Simulation summary

## AlWNb2C2 (space group P6_3mc), neutral Al antisite on the W site (Al_W), cell size N_atoms = 48
r2SCAN meta-GGA results
near-Fermi-level density of states (DOS, window half-width ≈ 0.4 eV): 0.342 states/eV per atom

## BiCr4Se8 (space group R-3m), Al-on-Cr substitution (Al_Cr) (site 1 of 2), 1 in every 8 substituted
HSE06 hybrid DFT results
net spin magnetisation per cell: 19.46 μB
highest spin moment of any atom: 3.143 μB

## GaTi3O (110) (space group Cmcm), 8.9 Å slab
r2SCAN meta-GGA results
near-Fermi-level density of states (DOS, window half-width ≈ 0.2 eV): 0.913 states/eV per atom

## Co2LaB2 (100) (space group I4/mmm), 7.1 Å slab
r2SCAN meta-GGA results
vacuum work function: 3.9 eV

## SnY4SbSe2 (space group P2/m)
DFT-LDA results
near-Fermi-level density of states (DOS, window half-width ≈ 0.4 eV): 0.307 states/eV per atom

## NbTaAg6Te8 (space group P-4m2), Pb-on-Ag substitution (Pb_Ag) (site 1 of 3), 1 in every 12 substituted
LAK results
calculated largest spacing between adjacent energy levels near the Fermi level: 0.856 eV
calculated E_gap (HOMO-LUMO): 0.100 eV

## magnesium fluoride (MgF2), film with its surfaces parallel to the (110) planes, ~10 Å thick
HSE06 hybrid DFT results
CBM depth below vacuum: 2.3 eV

## PbSrSe2 (space group R-3m)
MGGAC results
calculated largest spacing between adjacent energy levels near the Fermi level: 2.316 eV
calculated E_gap (HOMO-LUMO): 2.316 eV

## WMoBa2O6 (space group Fm-3m)
PBEsol+DMFT results
maximum long-time d-shell magnetic moment in the paramagnetic phase: 1.681 μB
largest instantaneous d-shell magnetic moment: 2.255 μB
quasiparticle mass enhancement factor m*/mb: 3.512

## VZrHfS6 (space group Cm), ultrathin sheet, 1-layer-thick film
HSEsol results
calculated VBM–CBM gap: 0.9 eV

## HfSc3LuN4 (space group Cm)
OFR2 results
near-Fermi-level density of states (DOS, window half-width ≈ 0.4 eV): 0.329 states/eV per atom

## La4SbSe2S (space group Imma), neutral Sb antisite on the S site (Sb_S), 32-atom supercell, elemental reference states
HSE06 hybrid DFT results
remark: doubtful: it includes the strain energy of another functional's geometry
formation enthalpy: 1.5 eV